Computed values

Q: What does HSE06 give for CoAlLi2O4 [P2/m]?
A: The mean distance from the Co site to its 6 nearest neighbours is 1.913 Å.